Relaxed structures from a DFT study of the aqueous equilibrium [TeF2(OH)2(H2O)] + HF ⇌ [TeF3(OH)(H2O)] + H2O

They can include metastable forms and fragments. Learned potentials proposed many of the starting structures.

A dissolved species (3 F, 3 H, 2 O and 1 Te atoms, singlet), relaxed in B3LYP-D4 in a continuum of water:
9
pbc="F F F"
Te 0.808 -0.478 -0.134
F 1.472 1.208 0.807
F 2.353 -0.26 -1.341
F 0.088 -1.787 -1.495
O -0.242 0.761 -1.197
O -1.344 -0.589 1.097
H -0.123 1.668 -0.854
H -1.82 0.261 1.079
H -1.191 -0.783 2.039

A dissolved species (3 F, 1 H, 1 O and 1 Te atoms, singlet), relaxed in B3LYP-D4 in a continuum of water:
6
pbc="F F F"
Te -0.738 -0.094 -0.394
F -0.985 0.06 1.519
F -0.061 -1.935 0.076
F -1.034 1.885 -0.366
O 1.117 0.432 -0.455
H 1.702 -0.348 -0.379

A dissolved species (3 F, 5 H, 3 O and 1 Te atoms, singlet), relaxed in B3LYP-D4 in a continuum of water:
12
pbc="F F F"
Te 0.041 -0.911 0.705
F -1.61 -0.496 1.818
F 0.567 -1.694 2.443
F 2.048 -1.191 0.404
O 0.776 -0.173 -1.75
O -1.876 0.272 -0.769
O 0.511 0.903 1.207
H -2.539 0.493 -0.094
H 1.42 1.106 0.913
H 0.527 0.726 -2.019
H 1.747 -0.163 -1.713
H -1.613 1.128 -1.144

A dissolved species with 12 outer waters (3 F, 27 H, 14 O and 1 Te atoms, singlet), relaxed in B3LYP-D4 in a continuum of water:
45
pbc="F F F"
Te 0.115 -1.82 1.213
F -1.466 -1.684 2.475
F 0.757 -3.287 2.384
F 2.009 -1.927 0.323
O 0.895 -0.55 2.446
O -0.342 0.227 -0.142
H -0.668 -0.147 -1.011
H 1.718 -0.051 2.097
H -1.087 0.743 0.272
O -0.237 0.848 -4.389
H -0.565 1.75 -4.254
H 0.69 0.858 -4.049
O -4.059 -0.543 0.72
H -4.887 -0.147 0.409
H -3.469 0.221 0.919
O -0.929 -0.989 -2.442
H -0.063 -1.47 -2.45
H -0.84 -0.324 -3.167
O 2.926 0.883 1.714
H 2.846 1.653 2.325
H 2.663 1.227 0.828
O 1.631 -1.999 -2.415
H 1.981 -1.14 -2.743
H 1.849 -2.005 -1.46
O -2.27 1.517 1.198
H -1.771 1.596 2.056
H -2.509 2.42 0.938
O 2.649 2.991 3.501
H 2.053 2.762 4.232
H 2.249 3.779 3.1
O -1.465 -4.036 0.36
H -0.934 -4.559 -0.26
H -2.04 -3.462 -0.213
O -2.972 -2.317 -1.113
H -2.308 -1.822 -1.642
H -3.345 -1.658 -0.481
O 1.891 1.654 -0.74
H 1.034 1.204 -0.525
H 1.685 2.601 -0.765
O 2.261 0.597 -3.233
H 2.216 1.049 -2.353
H 3.094 0.882 -3.64
O -0.718 1.479 3.409
H -0.134 0.744 3.105
H -0.135 2.252 3.459

A dissolved species with 12 outer waters (3 F, 25 H, 13 O and 1 Te atoms, singlet), relaxed in B3LYP-D4 in a continuum of water:
42
pbc="F F F"
Te -1.995 -0.759 -1.988
F -3.067 -2.452 -2.064
F -0.35 -1.818 -2.559
F -3.631 0.125 -1.061
O -1.543 -1.26 -0.185
H -0.534 -1.275 -0.011
O 0.969 -1.269 0.435
H 1.385 -0.537 -0.09
H 0.918 -0.969 1.377
O 1.972 2.972 0.306
H 1.057 2.761 0.607
H 2.509 2.972 1.113
O 0.443 -0.576 3.027
H 0.757 0.281 3.352
H -0.532 -0.465 2.902
O -2.235 -0.397 2.368
H -2.133 -0.642 1.422
H -2.594 0.504 2.35
O -2.838 3.227 1.802
H -2.849 3.305 2.768
H -3.553 2.576 1.584
O 2.157 -3.573 -0.412
H 2.879 -3.804 0.192
H 1.75 -2.756 -0.027
O -0.649 1.116 -1.608
H 0.328 0.888 -1.629
H -0.764 1.492 -0.684
O -4.732 1.409 1.051
H -4.895 0.739 1.733
H -4.332 0.912 0.304
O 1.922 0.663 -1.192
H 2.155 1.493 -0.713
H 2.678 0.407 -1.781
O 3.873 -0.255 -2.839
H 3.639 -1.22 -2.861
H 4.759 -0.219 -2.446
O -0.599 2.078 0.864
H -1.406 2.531 1.233
H -0.488 1.283 1.409
O 3.059 -2.855 -2.898
H 2.766 -3.143 -1.996
H 3.746 -3.488 -3.156

A dissolved species with 12 outer waters (3 F, 29 H, 15 O and 1 Te atoms, singlet), relaxed in B3LYP-D4 in a continuum of water:
48
pbc="F F F"
Te -1.241 -1.553 -0.073
F -2.855 -1.478 1.157
F -0.963 -3.151 1.08
F 0.723 -2.108 -0.508
O -0.216 -0.044 -1.951
O -2.82 0.443 -0.73
O -0.479 -0.335 1.217
H -3.341 0.766 0.051
H 0.396 0.102 0.935
H -0.495 0.901 -1.926
H 0.77 -0.03 -1.929
H -2.346 1.237 -1.07
O 4.36 -1.629 -1.569
H 4.556 -1.524 -0.601
H 5.2 -1.457 -2.022
O -4.148 1.461 1.421
H -4.405 2.38 1.253
H -3.372 1.514 2.033
O -1.885 1.329 2.951
H -1.372 2.147 3.032
H -1.37 0.763 2.335
O -4.097 -1.161 -2.55
H -4.73 -0.657 -3.082
H -3.726 -0.512 -1.905
O 0.614 -1.516 3.555
H 0.99 -0.787 4.072
H 0.121 -1.08 2.829
O 2.343 -2.629 1.652
H 1.782 -2.479 0.862
H 1.812 -2.26 2.393
O -1.196 2.467 -1.575
H -1.324 3.165 -2.235
H -0.684 2.866 -0.822
O -1.619 -1.62 -3.817
H -2.52 -1.505 -3.443
H -1.059 -1.062 -3.238
O 4.646 -1.33 1.125
H 4.529 -0.394 1.345
H 3.789 -1.766 1.384
O 1.714 0.943 0.682
H 2.094 0.729 -0.212
H 2.412 0.757 1.329
O 0.277 3.306 0.529
H -0.271 3.368 1.326
H 0.836 2.505 0.666
O 2.509 0.303 -1.802
H 2.849 1.02 -2.358
H 3.213 -0.402 -1.794

A dissolved species with 12 outer waters (3 F, 29 H, 15 O and 1 Te atoms, singlet), relaxed in B3LYP-D4 in a continuum of water:
48
pbc="F F F"
Te -0.472 -0.458 -2.15
F 0.655 -1.418 -3.485
F 1.264 0.449 -1.507
F -1.974 -1.75 -2.722
O -0.04 -1.862 -0.901
O -1.695 0.414 -0.291
O -0.122 2.399 0.946
H 0.353 -1.536 -0.025
H -2.41 0.979 -0.699
H -2.189 -0.304 0.204
H -0.669 1.654 0.62
H 0.703 1.976 1.285
O -3.682 1.597 -1.629
H -4.324 2.183 -1.202
H -4.12 0.708 -1.709
O -3.205 -1.482 0.815
H -2.775 -2.364 0.665
H -3.464 -1.452 1.748
O -1.888 -3.702 0.018
H -1.184 -3.137 -0.376
H -1.436 -4.245 0.681
O 3.124 -2.842 0.558
H 2.767 -3.629 0.119
H 2.34 -2.392 0.95
O 0.277 3.662 -1.438
H 0.164 3.242 -0.545
H 0.084 4.601 -1.3
O -4.455 -1.013 -1.681
H -3.669 -1.333 -2.168
H -4.219 -1.196 -0.746
O 2.092 1.093 1.921
H 2.972 1.152 1.469
H 2.257 1.258 2.879
O 2.531 1.557 4.61
H 2.244 0.813 5.163
H 2.013 2.312 4.931
O -1.498 2.472 -3.234
H -0.893 2.894 -2.582
H -2.282 2.205 -2.715
O 4.462 1.158 0.558
H 4.281 0.43 -0.093
H 5.21 0.844 1.087
O 3.714 -0.78 -1.209
H 2.832 -0.395 -1.39
H 3.528 -1.562 -0.637
O 1 -1.291 1.42
H 0.405 -1.511 2.153
H 1.392 -0.396 1.632
